Simulation summary

solid Os(tmeda)(acac)2, molecular crystal, space group P-1, 2 formula units per primitive cell, hypothetical packing copied from the Ru analogue; rev-vdW-DF2; density 1.848 g/cm³
RuAl (space group Pm-3m), Hf randomly substituted for Al, concentration 24% on the aluminum sublattice, 11.8 per 100 sites overall; PBEsol; density 9.71 g/cm³; volume change from the perfect crystal with as many sites (uncertain by 0.5 points or more) 6.2 %